Computed values

CdZnHg2STe3 (Amm2, no. 38), biaxially strained by -1.6% in the (001) plane; HSE06; volume: 30.8 Å³ per atom